First-principles data

crystal, symmetry, system, theory, remark, result
triclinic Zn3Sb2, "P-1, No. 2", "S incorporated on the Sb sublattice (site 2 of 2), 1 in 12", r2SCAN, -, mean distance from the doped site to its 6 nearest neighbours 2.785 Å; change in volume per atom -2.943 %
thortveitite-type In2Ge2O7, -, "Co incorporated on the In sublattice, 1 in 6", PBEsol, "doubtful: the run may have ended in a false, metastable or unconverged electronic or spin state", mean distance from the doped site to its 6 nearest neighbours 2.021 Å; change in volume per atom -2.701 %
NiAs-type TiSe, -, "Sb incorporated on the Ti sublattice, 1 in 18", r2SCAN, doubtful: a label or description may not fit the structure that was computed, mean distance from the doped site to its 6 nearest neighbours 2.839 Å
γ-CsPbCl3, -, "Al incorporated on the Pb sublattice, 25% Al", PBEsol, -, mean distance from the doped site to its 6 nearest neighbours 2.429 Å; change in volume per atom -6.941 %
IrO2, Pa-3, "Se substituting for Ir, 25% Se", r2SCAN, doubtful, mean distance from the doped site to its 6 nearest neighbours 2.049 Å; change in volume per atom 2.200 %
rhombohedral CaSnO3, "R-3, No. 148", "Hf incorporated on the Ca sublattice, 1 in 6", HSE06, -, mean distance from the doped site to its 6 nearest neighbours 2.129 Å; change in volume per atom 0.971 %
MoN, P31c, "Hf substituting for Mo (site 1 of 2), 1 in 24", r2SCAN, doubtful: a reported test of magnetic order or of stability may not show what is said of it, mean distance from the doped site to its 6 nearest neighbours 2.191 Å
Fe3Al2Si3, P-1, "C substituting for Si (6-fold site), 1 in 12", r2SCAN, doubtful: the result may have an error that comes from the set-up or the analysis, mean distance from the doped site to its 6 nearest neighbours 2.229 Å
triclinic Pb8S5Se3, "P1, No. 1", "In incorporated on the Pb sublattice (site 3 of 8), 1 in 16", PBEsol, "doubtful: the k-mesh, or the interpolation on it, may be too coarse", mean distance from the doped site to its 6 nearest neighbours 2.756 Å
orthorhombic Au5Sb3, "Pmm2, No. 25", "Pb incorporated on the Sb sublattice (site 1 of 3), 1 in 12", PBEsol, -, mean distance from the doped site to its 6 nearest neighbours 3.007 Å; change in volume per atom -0.608 %
monoclinic SrSn2Se3, "C2/m, No. 12", "Al incorporated on the Sn sublattice, 1 in 10", r2SCAN, -, mean distance from the doped site to its 6 nearest neighbours 2.874 Å; change in volume per atom 1.234 %
monoclinic Ba2LaNbO6, "C2/m, No. 12", "Cd incorporated on the Nb sublattice, 1 in 4", r2SCAN, doubtful: two programs disagree under PBEsol, mean distance from the doped site to its 6 nearest neighbours 2.121 Å
monoclinic Y3Sc2InN6, "P2/m, No. 10", "C incorporated on the N sublattice (next to 2 Sc and 4 Y), 1 in 12", r2SCAN, "doubtful: the k-mesh, or the interpolation on it, may be too coarse", mean distance from the doped site to its 6 nearest neighbours 2.399 Å
monoclinic Rb2ThSnS4, "P2/m, No. 10", "Na incorporated on the Rb sublattice (site 2 of 2), 1 in 8", r2SCAN, doubtful: the result may have an error that comes from the set-up or the analysis, mean distance from the doped site to its 6 nearest neighbours 3.369 Å
Ba3P2O8, R-3m, "Sc substituting for Ba (6-fold site), 8.33% Sc", HSE06, "doubtful: the cells may differ in a second way, such as a distortion that only some of them made, so their differences needn't come from the stated change", mean distance from the doped site to its 6 nearest neighbours 2.449 Å
rhombohedral SrPdBi2O6, "R3, No. 146", "Ag incorporated on the Pd sublattice, 1 in 4", r2SCAN, -, mean distance from the doped site to its 6 nearest neighbours 2.575 Å
triclinic Pb7STe6, "P-1, No. 2", "Al incorporated on the Pb sublattice (site 4 of 4), 1 in 14", r2SCAN, doubtful: a label or description may not fit the structure that was computed, mean distance from the doped site to its 6 nearest neighbours 2.941 Å
β-Ba2TiO4, -, "Na incorporated on the Ba sublattice (6-fold site), 1 in 8", PBEsol, doubtful: a label or description may not fit the structure that was computed, mean distance from the doped site to its 6 nearest neighbours 2.710 Å
W3Mo3Cr2N8, P3m1, "Sb substituting for Mo (site 3 of 3), 16.7% Sb", PBEsol, doubtful: a label or description may not fit the structure that was computed, mean distance from the doped site to its 6 nearest neighbours 2.706 Å
rhombohedral Li4OsH6, "R-3c, No. 167", "Co incorporated on the Os sublattice, 1 in 4", r2SCAN, -, mean distance from the doped site to its 6 nearest neighbours 1.607 Å
In2S2Se, C2/c, "Hg substituting for In, 1 in 12", r2SCAN, "doubtful: the cells may differ in a second way, such as a distortion that only some of them made, so their differences needn't come from the stated change", mean distance from the doped site to its 6 nearest neighbours 2.979 Å
δ-AuSn, "P6_3/mmc, No. 194", "Ti incorporated on the Sn sublattice, 12.5% Ti", r2SCAN, "doubtful: the cells may be in different spin or electronic states, so their differences needn't come from the stated change", mean distance from the doped site to its 6 nearest neighbours 2.751 Å
cubic Ba2GaSn6, "Fm-3m, No. 225", "Si incorporated on the Ga sublattice, 1 in 4", r2SCAN, "doubtful: the k-mesh, or the interpolation on it, may be too coarse", mean distance from the doped site to its 6 nearest neighbours 2.951 Å; change in volume per atom -0.893 %
rock-salt InAs, -, "Si incorporated on the As sublattice, 3.7% Si", r2SCAN, "doubtful: the k-mesh, or the interpolation on it, may be too coarse", mean distance from the doped site to its 6 nearest neighbours 2.839 Å